amorphous Al2O3 with 7.2 OH per 100 Å² of surface, reaction O-H* + CoCp(CO)2 → O-Co(CO)2* + CpH (CoCp(CO)2 = dicarbonyl(cyclopentadienyl)cobalt), 1.11 nm² supercell, gas pressure 10 Pa
functional: transition-state theory on ωB97M-V//r2SCAN+rVV10
remark: r2SCAN+rVV10 missed its lab check on sticking probabilities; includes a surface proton's move; one patch of a glass that a learned potential made; the slab has a lower form
Arrhenius parameter E_a for the rate constant from the adsorbed state at 250 °C: 1.62 eV
log10(k/s⁻¹) from the adsorbed state at 250 °C: -2.7

amorphous HfO2 with 6.7 OH per nm², reaction O-H* + Ru(EtCp)2 → O-Ru(EtCp)* + EtCpH (Ru(EtCp)2 = bis(ethylcyclopentadienyl)ruthenium) at a full inhibitor layer of ethanol (bound by EtOH + OH* → C2H5O* + H2O; 5.9 per nm²), less one molecule per cell,, 1.19 nm² cell, gas at 10 Pa
functional: transition-state theory on r2SCAN+rVV10
remark: not checked against measurements; an unconfirmed saddle; one patch of a glass that a learned potential made; with estimated vibrations
Arrhenius parameter E_a for the rate constant from the adsorbed state at 250 °C: 2.68 eV
log10 of the frequency factor for reaction of the adsorbed molecule in s⁻¹ at 250 °C: 12.5
log10(k/s⁻¹) from the adsorbed state at 250 °C: -13.4
log10 of the reverse rate constant in s⁻¹ at 250 °C: 13.0
log10 of the fraction of impinging molecules that react at 250 °C: -25.1

TiN (100), bare, reaction MoOF4 → MoOF3* + F* at a full inhibitor layer of bis(dimethylamino)dimethylsilane (bound by SiMe2(NMe2)2 → SiC4H12N* + C2H6N*; 1.1 per nm²), 1.78 nm² supercell, gas pressure 10 Pa
functional: transition-state theory on optB88-vdW//r2SCAN+rVV10
remark: not checked against measurements; its electronic state is in doubt; with estimated vibrations
Arrhenius parameter E_a for the rate constant from the adsorbed state at 400 °C: 1.25 eV
log10(k/s⁻¹) from the adsorbed state at 400 °C: 3.9
log10 of the reverse rate constant in s⁻¹ at 400 °C: 6.0
log10 of the gross forward rate per site in s⁻¹ at 400 °C, not corrected for the reverse reaction: 3.7

hydroxylated monoclinic ZrO2(-111), with 4.5 bridging OH per nm², reaction O-H* + Ru(tmm)(CO)3 → O-Ru(CO)3(tmm·H)* (Ru(tmm)(CO)3 = tricarbonyl(trimethylenemethane)ruthenium) at a full inhibitor layer of bis(dimethylamino)dimethylsilane (bound by SiMe2(NMe2)2 + H* → SiC4H12N* + C2H7N; 2.3 per nm²), 1.33 nm² cell, gas at 10 Pa
functional: transition-state theory on HSE06-D3(BJ)//r2SCAN+rVV10
remark: not checked against measurements; from a constrained structure, not a true saddle; other bonds change too; the reference layer relaxed to a lower form; with estimated vibrations
Arrhenius parameter E_a for the rate constant from the adsorbed state at 250 °C: 4.34 eV
log10(k/s⁻¹) from the adsorbed state at 250 °C: -28.6
log10 of the fraction of impinging molecules that react at 250 °C: -43.2

amorphous SiO2 with 4.1 OH per 100 Å² of surface, reaction O-H* + Hf(MeCp)2Me(OMe) → O-Hf(MeCp)2Me* + MeOH (Hf(MeCp)2Me(OMe) = methoxo(methyl)bis(methylcyclopentadienyl)hafnium) at a full inhibitor layer of trimethoxy(propyl)silane (bound by Si(nPr)(OMe)3 + H* → SiC5H13O2* + CH4O; 2.8 per nm²), less one molecule per cell,, 1.45 nm² supercell, gas pressure 10 Pa
functional: transition-state theory on rev-vdW-DF2//r2SCAN+rVV10
remark: not checked against measurements; one patch of a glass that a learned potential made; the slab has a lower form; with estimated vibrations
Arrhenius parameter E_a for the rate constant from the adsorbed state at 250 °C: 0.91 eV
log10(k/s⁻¹) from the adsorbed state at 250 °C: 1.4
log10 of the fraction of impinging molecules that react at 250 °C: -11.0

Cu2O(100) with 5.6 bridging OH per nm² (a model of copper's native oxide), reaction Ru(tmm)(CO)3 → Ru(tmm)(CO)2* + CO (Ru(tmm)(CO)3 = tricarbonyl(trimethylenemethane)ruthenium) at a full inhibitor layer of acetylacetone (enol) (bound by Hacac + OH* → C5H7O2* + H2O; 2.8 per nm²), less one molecule per cell,, 1.43 nm² cell, gas at 10 Pa
functional: transition-state theory on rev-vdW-DF2//r2SCAN+rVV10
remark: not checked against measurements; from a constrained structure, not a true saddle; with estimated vibrations
Arrhenius parameter E_a for the rate constant from the adsorbed state at 250 °C: 1.83 eV
log10(k/s⁻¹) from the adsorbed state at 250 °C: -5.3
log10 of the reverse rate constant in s⁻¹ at 250 °C: 8.4
log10 of the fraction of impinging molecules that react at 250 °C: -18.9

bare Cu(111), reaction Hf(NMe2)4 → C8H23HfN4* + H* (by C-H scission; Hf(NMe2)4 = tetrakis(dimethylamido)hafnium) at a full inhibitor layer of 1,2,4-triazole (bound by triazole → C2H2N3* + ½ H2; 5.4 per nm²), less one molecule per cell,, 1.48 nm² cell, gas at 10 Pa
functional: transition-state theory on optB88-vdW//r2SCAN+rVV10
remark: not checked against measurements; the inhibitors move aside, over an unknown barrier; with estimated vibrations
Arrhenius parameter E_a for the rate constant from the adsorbed state at 250 °C: 0.56 eV
log10(k/s⁻¹) from the adsorbed state at 250 °C: 7.7
log10 of the reverse rate constant in s⁻¹ at 250 °C: 3.7
log10 of the fraction of impinging molecules that react at 250 °C: -0.2

clean W(110), reaction [CHO2]* + MoCl5 → Cl* + [CHO2]MoCl4* at a full inhibitor layer of HCOOH (bound by HCOOH → CHO2* + ½ H2; 7.4 per nm²), less one molecule per cell,, 1.48 nm² supercell, gas pressure 10 Pa
functional: transition-state theory on r2SCAN+rVV10
remark: not checked against measurements; with estimated vibrations
Arrhenius parameter E_a for the rate constant from the adsorbed state at 400 °C: 1.22 eV
log10 of the frequency factor for reaction of the adsorbed molecule in s⁻¹ at 400 °C: 13.2
log10(k/s⁻¹) from the adsorbed state at 400 °C: 4.1
log10 of the reverse rate constant in s⁻¹ at 400 °C: 6.7
log10 of the gross forward rate per site in s⁻¹ at 400 °C, not corrected for the reverse reaction: 3.8

clean Pt(111), reaction [C6H7N]* + Ru(tmm)(CO)3 → [C6H7N]Ru(tmm)(CO)2* + CO (Ru(tmm)(CO)3 = tricarbonyl(trimethylenemethane)ruthenium) at a full inhibitor layer of aniline (bound by aniline → aniline*; 1.8 per nm²), 1.67 nm² supercell, gas pressure 10 Pa
functional: transition-state theory on rev-vdW-DF2//r2SCAN+rVV10
remark: not checked against measurements; a spectator ligand has slipped on or left its metal; an unconfirmed saddle; with estimated vibrations
Arrhenius parameter E_a for the rate constant from the adsorbed state at 250 °C: 0.57 eV
log10(k/s⁻¹) from the adsorbed state at 250 °C: 7.7
log10 of the reverse rate constant in s⁻¹ at 250 °C: -1.4
log10 of the gross forward rate per site in s⁻¹ at 250 °C, not corrected for the reverse reaction: -1.3

clean Ru(0001), reaction Ru(PhEt)(Et-chd) → Ru(PhEt)* + Et-chd* (Ru(PhEt)(Et-chd) = (1-ethyl-1,4-cyclohexadiene)(ethylbenzene)ruthenium) at a full inhibitor layer of bis(dimethylamino)dimethylsilane (bound by SiMe2(NMe2)2 → SiC6H17N2* + ½ H2; 1.9 per nm²), less one molecule per cell,, 1.57 nm² supercell, gas pressure 10 Pa
functional: transition-state theory on r2SCAN+rVV10
remark: not checked against measurements; with estimated vibrations
Arrhenius parameter E_a for the rate constant from the adsorbed state at 250 °C: 0.89 eV
log10 of the frequency factor for reaction of the adsorbed molecule in s⁻¹ at 250 °C: 13.1
log10(k/s⁻¹) from the adsorbed state at 250 °C: 4.5
log10 of the reverse rate constant in s⁻¹ at 250 °C: 5.4
log10 of the gross forward rate per site in s⁻¹ at 250 °C, not corrected for the reverse reaction: 4.0

bare Mo(110), reaction Al(iBu)3 → C12H26Al* + H* (by C-H scission; Al(iBu)3 = triisobutylaluminium), 1.54 nm² cell, gas at 10 Pa
functional: transition-state theory on optB88-vdW//r2SCAN+rVV10
remark: r2SCAN+rVV10 missed its lab check on sticking probabilities; a lower path may exist; with estimated vibrations
Arrhenius parameter E_a for the rate constant from the adsorbed state at 250 °C: 0.46 eV
log10(k/s⁻¹) from the adsorbed state at 250 °C: 8.8
log10 of the reverse rate constant in s⁻¹ at 250 °C: 4.7
log10 of the fraction of impinging molecules that react at 250 °C: 0.0

wurtzite-structure (B4) CoO(0001) with 5.7 bridging OH per nm², standing in for the native oxide of cobalt, reaction O-H* + HfCl4 → O-HfCl3* + HCl at a full inhibitor layer of acetic acid (bound by AcOH + OH* → C2H3O2* + H2O; 5.7 per nm²), less one molecule per cell,, 1.40 nm² supercell, gas pressure 10 Pa
functional: transition-state theory on optB88-vdW//r2SCAN+rVV10
remark: not checked against measurements; from a constrained structure, not a true saddle; the products lie above the transition state; this method nearly closes the oxide's gap; with estimated vibrations
Arrhenius parameter E_a for the rate constant from the adsorbed state at 250 °C: 0.86 eV
log10(k/s⁻¹) from the adsorbed state at 250 °C: 4.8
log10 of the fraction of impinging molecules that react at 250 °C: 0.0

NH2/NH-terminated amorphous Si3N4 (4.3 NH2/nm², 4.3 NH/nm²), reaction N-H* + MoCl5 → N-MoCl4* + HCl at a full inhibitor layer of 2,2,6,6-tetramethyl-3,5-heptanedione (enol) (bound by Hthd + NH2* → C11H19O2* + NH3; 1.7 per nm²), less one molecule per cell,, 1.16 nm² supercell, gas pressure 10 Pa
functional: transition-state theory on rev-vdW-DF2//r2SCAN+rVV10
remark: not checked against measurements; an unconfirmed saddle; its edge-sharing tetrahedra may be unusually reactive; one patch of a glass that a learned potential made; the adsorbed precursor is ionized, so this holds only at about one per cell; the reference layer relaxed to a lower form; the slab has a lower form; with estimated vibrations
Arrhenius parameter E_a for the rate constant from the adsorbed state at 400 °C: 0.08 eV
log10(k/s⁻¹) from the adsorbed state at 400 °C: 9.9

Si0.5Ge0.5(100)-(2×1) slab with one H adsorbed on each atom of the surface dimers, reaction PH3 → PH2* + H* (opening one of the surface's Si-Ge bonds), 1.22 nm² supercell, gas pressure 10 Pa
functional: transition-state theory on optB88-vdW//r2SCAN+rVV10
remark: r2SCAN+rVV10 missed its lab check on sticking probabilities; one random arrangement of the alloy
Arrhenius parameter E_a for the rate constant from the adsorbed state at 250 °C: 1.50 eV
log10(k/s⁻¹) from the adsorbed state at 250 °C: -3.4
log10 of the reverse rate constant in s⁻¹ at 250 °C: -2.8
log10 of the gross forward rate per site in s⁻¹ at 250 °C, not corrected for the reverse reaction: -11.3

Si(100)-(2×1), with one H on each dimer atom, carrying the product of MoO2Br2 → MoOBr2(H)* + O* (with what it took from the surface in brackets), reaction MoHOBr2* + H2 → MoH2OBr* + HBr, 1.18 nm² supercell, gas pressure 10 Pa
functional: transition-state theory on rev-vdW-DF2//r2SCAN+rVV10
remark: not checked against measurements
Arrhenius parameter E_a for the rate constant from the adsorbed state at 250 °C: 0.86 eV
log10(k/s⁻¹) from the adsorbed state at 250 °C: 1.3
log10 of the reverse rate constant in s⁻¹ at 250 °C: 9.1
log10 of the fraction of impinging molecules that react at 250 °C: -11.1

hydrogen-terminated 4H-SiC(0001) surface with one H bonded to each topmost Si, reaction Si-H* + Hf(NMe2)4 → Si-Hf(NMe2)3* + HNMe2 (Hf(NMe2)4 = tetrakis(dimethylamido)hafnium), 0.98 nm² supercell, gas pressure 10 Pa
functional: transition-state theory on optB88-vdW//r2SCAN+rVV10
remark: r2SCAN+rVV10 missed its lab check on sticking probabilities; from a constrained structure, not a true saddle; on the hexagonally stacked one of this polytype's two terraces; with estimated vibrations
Arrhenius parameter E_a for the rate constant from the adsorbed state at 250 °C: 1.00 eV
log10(k/s⁻¹) from the adsorbed state at 250 °C: 0.3
log10 of the fraction of impinging molecules that react at 250 °C: -11.8

amorphous MoO3 with an OH density of 4.1 nm⁻², as a model of native Mo oxide, reaction O-H* + MoO2Cl2 → O-MoO2Cl* + HCl at a full inhibitor layer of (dimethylamino)trimethylsilane (bound by SiMe3(NMe2) + H* → SiC3H9* + C2H7N; 2.7 per nm²), less one molecule per cell,, 1.46 nm² supercell, gas pressure 10 Pa
functional: transition-state theory on optB88-vdW//r2SCAN+rVV10
remark: not checked against measurements; from a constrained structure, not a true saddle; one patch of a glass that a learned potential made; with estimated vibrations
Arrhenius parameter E_a for the rate constant from the adsorbed state at 400 °C: 0.77 eV
log10(k/s⁻¹) from the adsorbed state at 400 °C: 7.5
log10 of the fraction of impinging molecules that react at 400 °C: -3.1

a-Si2N2O surface with 1.7 NH2 nm⁻², 3.4 OH nm⁻² and 3.4 NH nm⁻², reaction PH3 → PH2* + H* (with the H going to the surface's N or O, opening one of the surface's Si-N bonds), 1.18 nm² supercell, gas pressure 10 Pa
functional: transition-state theory on ωB97M-V//r2SCAN+rVV10
remark: r2SCAN+rVV10 missed its lab check on sticking probabilities; its edge-sharing tetrahedra may be unusually reactive; one patch of a glass that a learned potential made; the slab has a lower form
Arrhenius parameter E_a for the rate constant from the adsorbed state at 250 °C: 2.04 eV
log10(k/s⁻¹) from the adsorbed state at 250 °C: -8.5
log10 of the reverse rate constant in s⁻¹ at 250 °C: -0.7
log10 of the gross forward rate per site in s⁻¹ at 250 °C, not corrected for the reverse reaction: -15.9